First-principles data

amorphous InGaZnO4 bearing 6.9 OH groups per square nanometer, N atom (bonded to 2 C and Zr; accepting an H bond from O) of intact adsorbed ZrCp(NMe2)3, adsorbed at an areal density of 0.86/nm²; PBEsol ΔSCF on r2SCAN+rVV10 geometries (remark: its lab check passed, but had no case like this; one small patch, and a learned potential made the glass; the surface is metastable, as it has a lower form; at best metastable, as a reacted form is lower); core-level N 1s binding energy (from the vacuum level of the adsorbate-free surface, calibrated to one measured line): 402.73 eV
third intermediate in the aqueous cleavage of the Si-N bond of Si(NH2)2F-NHSiH3 (a cluster model of silicon nitride) by H3PO4, 6 further explicit waters, etchant at 1 mol/L, associative path; at this point: adduct; ωB97M-V/SMD//B3LYP-D4; Si-N Wiberg bond order (bond to the leaving group): 0.70; intrinsic atomic orbital charge on the central Si: 1.78 e; intrinsic atomic orbital charge on the leaving N: -1.18 e
amorphous indium gallium zinc oxide with an atomic ratio of In:Ga:Zn = 1:3:6, Ga atom (neighbours O at 1.82, 1.84 and 1.85 Å; H at 1.70 Å; nearest metal Zn at 2.95 Å; 1.7 Å from the defect) at an O vacancy holding one H (charge +1; as H on metal; the missing O was bonded to 1 In, 1 Ga and 2 Zn; nearest metals Ga at 1.9 Å, Zn at 2.0 Å, Zn at 2.4 Å, In at 2.8 Å and Zn at 3.6 Å); LAK on r2SCAN geometries (remark: such values missed their lab check; a learned potential made the glass); quadrupole coupling C_Q of ⁷¹Ga: 25.3 MHz; field-gradient asymmetry η: 0.16
cubic platinum (space group Fm-3m), atomic H adsorbate on the (111)-oriented surface, unreconstructed, with the A step (close-packed, with a square microfacet), on the vicinal (557) surface with terraces 13.6 Å wide, one H per 8.3 Å of step, with H at the step, in an fcc hollow, bonded to 2 Pt of the terrace and 1 Pt of the step's edge; GGA-PBEsol (remark: not checked against measurements; on a coarse k-mesh; may be a saddle); energy above its best site at the step: 0.25 eV
fcc gold, orientation-averaged, single crystal, diffuse surface scattering (p = 0); RPBE + a Boltzmann size-effect model (remark: not checked against measurements); square-wire resistivity at 295 K (5 nm wide): 20.4 μΩ cm; square-wire resistivity at 295 K (10 nm wide): 11.9 μΩ cm; square-wire resistivity at 295 K (20 nm wide): 7.53 μΩ cm; square-wire resistivity at 295 K (50 nm wide): 4.89 μΩ cm
a-InGaO (In:Ga = 3:1), In atom (bonded to 6 O; 3.87 Å from the defect) at interstitial H (charge -1; as H on metal; nearest metals In at 1.8 Å, In at 1.9 Å, Ga at 3.1 Å, In at 3.2 Å and In at 3.4 Å); r²SCAN (remark: such values missed their lab check, which had only other elements; a learned potential made the glass; usually not the lowest form at this charge; includes a lasting rearrangement of the glass); quadrupole coupling C_Q of ¹¹⁵In: -97 MHz; field-gradient asymmetry η: 0.07
Ca and Sn co-doped wurtzite GaN (16.7% and 16.7% of cation sites, respectively), fully relaxed Ga32Ca8Sn8N48 supercell, one special quasi-random structure; HSE (remark: this method missed its lab check); theoretical band gap (counting any defect levels): 1.6 eV
Ta_i in amorphous Ta50N32O18, inserted into the largest voids, then relaxed, average over sites; r²SCAN (remark: not checked against measurements; a learned potential made the glass); solution energy (against bulk Ta): -0.11 eV
wurtzite gallium nitride, Ge-for-Ga substitution (GeGa), [defect] = 1×10²⁰ cm⁻³, q = +1, ignoring scattering from mobile carriers; HSE06 (partly with r2SCAN force constants) + T-matrix and Boltzmann transport (remark: the same calculation in r2SCAN missed its lab check on dopants that give free carriers; the defect's scattering is probably a little low); mean phonon-defect scattering rate from the force-constant change alone (1 THz): 0.0030 ns⁻¹; mean phonon-defect scattering rate from the force-constant change alone (1.5 THz): 0.016 ns⁻¹; mean phonon-defect scattering rate from the force-constant change alone (2 THz): 0.056 ns⁻¹; mean phonon-defect scattering rate from the force-constant change alone (3 THz): 0.35 ns⁻¹; mean phonon-defect scattering rate from the force-constant change alone (4 THz): 1.7 ns⁻¹; mean phonon-defect scattering rate from the force-constant change alone (6 THz): 11 ns⁻¹
a single H adatom on bare TiN(111), ending in Ti; r2SCAN+rVV10 (remark: not checked against measurements; the program warned about an electronic state; the slab's magnetism may be an artefact); adsorption energy from the free atom (negative if bound): -3.714 eV
Ruddlesden-Popper Ba2HfO4, (001) film at +2% biaxial strain, space group I4/mmm, the ideal Ruddlesden-Popper cell's axes a ≤ b; r2SCAN+rVV10 (remark: this method missed its lab check; functionals give different space groups; r2SCAN+rVV10 missed a lab check of how strain shifts anatase's soft mode); soft-mode frequency along a: 91 cm-1; soft-mode frequency along b: 91 cm-1; soft-mode frequency along c: 143 cm-1; soft-mode share of the ionic permittivity along a: 0.69; soft-mode share of the ionic permittivity along b: 0.69; soft-mode share of the ionic permittivity along c: 0.35
gas-phase reaction HfI4 + HOSiH2OSiH2OH → Hf(OSiH2OSiH2OH)I3 + HI, path: proton relay through the neighboring OH; second reactant: a molecular model of a pair of neighbouring silanols; surface modeled: silica; ωB97X-D3(BJ); transition-state entropy at 298 K and 1 bar (relative to the separated reactants, singlet path, step 1 of 2): -198.9 J/(mol K); zero-point contribution to the transition-state enthalpy (relative to the separated reactants, singlet path, step 1 of 2): 1.3 kJ/mol